Calculated properties

* Cd5 S6 Zn1 (space group No. 146): HSE06@PBE calculated smallest direct gap 2.248 eV